DFT results

Crystal  Case  Functional  Remark  Result
clean TiN(100)  reaction [C2H5S]* + Mo(CO)6 → [C2H5S]Mo(CO)5* + CO at a full inhibitor layer of diethyl sulfide (bound by Et2S → C2H5S* + C2H5*; 2.2 per nm²), less one molecule per cell,, 1.78 nm² periodic slab model  r2SCAN+rVV10  an unconfirmed saddle  transition-state Mo–S distance (reacting atoms) 3.11 Å; transition-state Mo–C distance (reacting atoms) 2.61 Å
clean Ru(0001)  (1,3-cyclohexadiene)(methylcyclopentadienyl)iridium adsorbed, 1.01 nm² periodic slab model  transition-state theory on rev-vdW-DF2//r2SCAN+rVV10  this method missed its lab check on desorption; crowded by its periodic images; the adsorbed molecule has a nearly broken bond  Arrhenius Ea for molecular desorption at 250 °C 3.28 eV; log10 of the rate coefficient for molecular desorption in s⁻¹ at 150 °C -19.5; log10 of the rate coefficient for molecular desorption in s⁻¹ at 250 °C -12.0; log10 of the rate coefficient for molecular desorption in s⁻¹ at 350 °C -6.9; log10 of the rate coefficient for molecular desorption in s⁻¹ at 450 °C -3.3
amorphous SiO₂ surface with an OH density of 4.1 nm⁻²  reaction O-H* + Ru(tmm)(CO)3 → O-Ru(CO)3(tmm·H)* (Ru(tmm)(CO)3 = tricarbonyl(trimethylenemethane)ruthenium) at a full inhibitor layer of (dimethylamino)dimethyl(3,3,3-trifluoropropyl)silane (bound by SiMe2(C2H4CF3)(NMe2) + H* → SiC5H10F3* + C2H7N; 2.1 per nm²), in-plane cell area 1.45 nm², pressure of the gas 10 Pa  transition-state theory on optB88-vdW//r2SCAN+rVV10  not checked against measurements; from a constrained structure, not a true saddle; one patch of a glass that a learned potential made; the slab has a lower form; with estimated vibrations  Arrhenius activation energy at 250 °C, relative to the adsorbed state 1.47 eV; log k (base 10, k in s⁻¹) for the surface reaction from the adsorbed state at 250 °C -2.2; log kb (base 10, backward reaction, s⁻¹) at 250 °C 5.1; log₁₀ of the forward reaction rate per surface site (s⁻¹) at 250 °C, back reaction ignored -8.6
amorphous HfO₂ surface with an OH density of 6.7 nm⁻²  reaction O-H* + Hf(NO3)4 → O-Hf(NO3)3* + HNO3 at a full inhibitor layer of (dimethylamino)trimethylsilane (bound by SiMe3(NMe2) + H* → SiC3H9* + C2H7N; 2.5 per nm²), in-plane cell area 1.19 nm², pressure of the gas 10 Pa  transition-state theory on rev-vdW-DF2//r2SCAN+rVV10  not checked against measurements; from a constrained structure, not a true saddle; one patch of a glass that a learned potential made; with estimated vibrations  Arrhenius activation energy at 250 °C, relative to the adsorbed state 1.26 eV; log k (base 10, k in s⁻¹) for the surface reaction from the adsorbed state at 250 °C -2.0; lg of the reactive collision probability at the surface at 250 °C -15.4